First-principles data

crystal & symmetry & functional & birefringence magnitude & refractive index & measured \\
\hline
RbGeBr3 & Pna21 & r²SCAN, of the electrons alone, at long wavelengths & 0.052 & 2.015 & - \\
K2TeS2 & Cmc21 & r²SCAN, of the electrons alone, at long wavelengths & 0.826 & 2.393 & - \\
KBi2CuS4 & C2/m & r²SCAN, of the electrons alone, at long wavelengths & 0.729 & 2.897 & - \\
NaAlSe2 & I4/mcm & r²SCAN, of the electrons alone, at long wavelengths & 0.191 & 2.254 & - \\
Zn2PI & I-42d & r²SCAN, of the electrons alone, at long wavelengths & 0.027 & 2.558 & - \\
Ge2PoI2 & R3m & r²SCAN, of the electrons alone, at long wavelengths & 0.612 & 3.340 & - \\
lead bromide chloride & P4/nmm & r²SCAN, of the electrons alone, at long wavelengths & 0.016 & 2.338 & - \\
CsYZnSe3 & Cmcm & r²SCAN, of the electrons alone, at long wavelengths & 0.305 & 2.243 & - \\
aluminium trifluoride & P6/mmm & r²SCAN, of the electrons alone, at long wavelengths & 0.007 & 1.334 & AlF3 (R-3c): refractive index 1.376 \\
dipotassium tetrabromopalladate & P4/mmm & r²SCAN, of the electrons alone, at long wavelengths & 0.229 & 1.752 & - \\
lead bromoiodide & Pnma & r²SCAN, of the electrons alone, at long wavelengths & 0.207 & 2.540 & - \\
low carnegieite (NaAlSiO4) & - & r²SCAN, of the electrons alone, at long wavelengths & 0.003 & 1.528 & NaAlSiO4 (nepheline, P63): size of the birefringence 0.004, refractive index 1.542 (at 589 nm) \\
Ag2CdGeS4 & Pmn21 & r²SCAN, of the electrons alone, at long wavelengths & 0.097 & 2.516 & - \\
K2CuAs & Cmcm & r²SCAN, of the electrons alone, at long wavelengths & 0.545 & 2.447 & - \\
Sr(SeCN)2 & C2/c & r²SCAN, of the electrons alone, at long wavelengths & 0.321 & 1.893 & - \\
TaO2(ClO2) & C2 & r²SCAN, of the electrons alone, at long wavelengths & 0.507 & 2.006 & - \\
Ba(BF4)F & P3 & r²SCAN, of the electrons alone, at long wavelengths & 0.031 & 1.469 & - \\
K2BeZnAs2 & Pmmn & r²SCAN, of the electrons alone, at long wavelengths & 0.804 & 2.614 & - \\
Li2Si5O11 & C2 & r²SCAN, of the electrons alone, at long wavelengths & 0.024 & 1.489 & - \\
rubidium dibromoiodate & Pnma & r²SCAN, of the electrons alone, at long wavelengths & 0.539 & 1.977 & - \\
Nb2O4(TeO3) & C2 & r²SCAN, of the electrons alone, at long wavelengths & 0.138 & 2.290 & - \\
YSI & Pmmn & r²SCAN, of the electrons alone & 0.221 & 2.101 & - \\
NaAs4O6Br & C2/m & r²SCAN, of the electrons alone, at long wavelengths & 0.342 & 1.948 & - \\
PbLa2S4 & P2221 & r²SCAN, of the electrons alone, at long wavelengths & 0.059 & 2.928 & - \\